1. an O vacancy near the interface of Al-doped HfO2/SiO2 on Si(001), 0.8 Å into the amorphous SiO2 from interface 2, the first interface of SiO2 with HfO2, total charge 0, reaction: Si-Si + H2O → Si-OH + H-Si: RPBE (remark: one path at one site in one model; an end point may not be fully relaxed; not checked against measurements) energy of the initial state relative to the neutral site alone and H2O in the gas 0.75 eV, energy of the transition state relative to the neutral site alone and H2O in the gas 2.32 eV, energy of the final state relative to the neutral site alone and H2O in the gas -0.07 eV
2. V_O near the SiO₂/polar-face 4H-SiC interface (model 3), 0.6 Å into the amorphous SiO2 from interface 2, the C face, (000-1), of 4H-SiC against SiO2, total charge 0, reaction: Si-C + H2O → Si-OH + H-C: HISS (remark: one path at one site in one model; the bonds that change differ from those named; may include a change elsewhere in the stack; not checked against measurements) energy of the initial state relative to the neutral site alone and H2O in the gas -0.17 eV, energy of the transition state relative to the neutral site alone and H2O in the gas 2.97 eV, energy of the final state relative to the neutral site alone and H2O in the gas -0.33 eV